As measured, VN (NaCl type, Fm-3m) has a shear modulus of 142 GPa. As measured, VN (cubic, Fm-3m) has a Young's modulus of 380 GPa (298 K). r2SCAN gives VN (vanadium nitride) (No. 186) a shear modulus of 66 GPa and an elastic modulus (E) of 182 GPa.

r2SCAN, from the optical spectrum predicts that Ca2Al3Zr14N19 (P3m1) has an intraband plasma frequency of 1.60 eV.

strained cells' levels (r2SCAN, without spin-orbit coupling) predicts that InSbO4 (indium antimonate) (No. 14) (temperature: 300, bands: hse06, carriers: electrons, doping: 19) has a deformation potential Ξ of the conduction band of 9.1 eV.

HSE06 predicts that As1 Cu1 Li1 P3 (No. 4) has a calculated minimum direct band gap of 1.54 eV.